Calculated properties

compound & space group & case & theory & remark & CBM depth below vacuum [eV] \\
\hline
3R-WS2 & R3m & sheet, 2 layers & PBE+D3(BJ) & doubtful & 3.85 \\
In2 S1 Se1 & P3m1 & two-dimensional (2D) nanosheet, 3-layer-thick film & LDA & doubtful & 5.26 \\